Computed values

compound; space group; system; functional; result
monoclinic titanium vanadium nitride Ti3V2N4; C2/m, No. 12; at 4 GPa; HISS; theoretical band gap 0.00 eV
La2Zr2O7; C2/m; -3% biaxial strain in the (001) plane; SevenNet-l3i5 (machine-learned potential); "energy relative to the unstrained cell 15.45 meV/atom; mean in-plane stress, positive in tension -4.441 GPa"